GGA-PBEsol gives randomly placed Zn atoms on Si sites in TiSi2 (Fddd) (2.9 per 100 lattice sites, or 4% of the Si sites) a r.m.s. atomic displacement √⟨u²⟩ relative to the lattice sites of 0.04 Å and a max. principal strain vs. ideal crystal of equal volume, any cell, ±2 % points of 0.1 %.
GGA-PBEsol predicts that random substitution of aluminum by silicon in nickel monoaluminide (NiAl) (Pm-3m) (24% of Al sites, equivalent to 11.8 per 100 total lattice sites) has a r.m.s. atomic displacement √⟨u²⟩ relative to the lattice sites of 0.08 Å and a max. principal strain vs. ideal crystal of equal volume, any cell, ±2 % points of 0.4 %.
GGA-PBEsol predicts that vacancies created by randomly removing Si atoms in trivanadium silicide (V3Si) (Pm-3n) (defect site fraction 6.2/100 overall, 25% on Si sites, spin-polarized with FM initial guess) (remark: many defects may have changed form on relaxing) has a r.m.s. atomic displacement √⟨u²⟩ relative to the lattice sites of 0.50 Å and a max. principal strain vs. ideal crystal of equal volume, any cell, ±2 % points of 1.6 %.
GGA-PBEsol predicts that N atoms dispersed at random in the lattice interstices of titanium trialuminide (Al3Ti) (I4/mmm) (D0₂₂ structure, 6.2 defects per 100 lattice sites) has a r.m.s. atomic displacement √⟨u²⟩ relative to the lattice sites of 0.06 Å, a max. principal strain vs. ideal crystal of equal volume, any cell, ±2 % points of 1.3 %, an average interstitial–Al coordination number of 4 and an average interstitial–Ti coordination number of 2.
GGA-PBEsol predicts that random substitution of ruthenium by silver in ruthenium (Ru) (P6_3/mmc) (concentration of 3.1 per 100 host sites) has a r.m.s. atomic displacement √⟨u²⟩ relative to the lattice sites of 0.03 Å and a max. principal strain vs. ideal crystal of equal volume, any cell, ±2 % points of 0.2 %.
GGA-PBEsol predicts that random substitution of tantalum by iodine in tantalum (Ta) (Im-3m) (concentration of 3.0 per 100 host sites) has a r.m.s. atomic displacement √⟨u²⟩ relative to the lattice sites of 0.05 Å and a max. principal strain vs. ideal crystal of equal volume, any cell, ±2 % points of 0.3 %.
GGA-PBEsol predicts that random substitution of aluminum by silver in scandium trialuminide (Al3Sc) (Pm-3m) (8% of Al sites, equivalent to 5.8 per 100 total lattice sites) has a r.m.s. atomic displacement √⟨u²⟩ relative to the lattice sites of 0.04 Å and a max. principal strain vs. ideal crystal of equal volume, any cell, ±2 % points of 0.1 %.
GGA-PBEsol predicts that randomly placed Mo atoms on Ti sites in TiN (Fm-3m) (12.0 per 100 lattice sites, or 24% of the Ti sites) has a r.m.s. atomic displacement √⟨u²⟩ relative to the lattice sites of 0.10 Å and a max. principal strain vs. ideal crystal of equal volume, any cell, ±2 % points of 0.3 %.
GGA-PBEsol gives random substitution of rhodium by bromine in rhodium metal (Rh) (Fm-3m) (concentration of 2.9 per 100 host sites) a r.m.s. atomic displacement √⟨u²⟩ relative to the lattice sites of 0.05 Å and a max. principal strain vs. ideal crystal of equal volume, any cell, ±2 % points of 0.1 %.
GGA-PBEsol predicts that random substitution of nickel by niobium in nickel monosilicide (NiSi) (Pnma) (12% of Ni sites, equivalent to 6.2 per 100 total lattice sites) (remark: a cell changed shape, which a film might not allow; not fully relaxed) has a r.m.s. atomic displacement √⟨u²⟩ relative to the lattice sites of 0.21 Å and a max. principal strain vs. ideal crystal of equal volume, any cell, ±2 % points of 4.9 %.
GGA-PBEsol gives randomly placed interstitial O atoms in VSi2 (P6222) (3.2 per 100 lattice sites, begun with parallel moments) (remark: the interstitials may not be on their most stable site) a r.m.s. atomic displacement √⟨u²⟩ relative to the lattice sites of 0.09 Å, a max. principal strain vs. ideal crystal of equal volume, any cell, ±2 % points of 0.5 %, an average interstitial–Si coordination number of 2 and an average interstitial–V coordination number of 2.
GGA-PBEsol gives randomly placed Ni atoms on Cu sites in Cu (Fm-3m) (5.8 per 100 lattice sites) a r.m.s. atomic displacement √⟨u²⟩ relative to the lattice sites of 0.01 Å and a max. principal strain vs. ideal crystal of equal volume, any cell, ±2 % points of 0.2 %.